Compound, Space group, Functional, Result
trigonal Lu2SnCl2 (lutetium tin chloride), P-3m1, DFT-HSE06, computed band gap with spin-orbit coupling 0.00 eV
monoclinic Ir2Al8Ge (iridium aluminum germanide), C2/m, DFT-r2SCAN, states at the Fermi level per eV per atom of its element (Ir 5d) 0.19; states at the Fermi level per eV per atom of its element (Al 3p) 0.18; states at the Fermi level per eV per atom of its element (Ge 4s) 0.067; states at the Fermi level per eV per atom of its element (Ge 4p) 0.28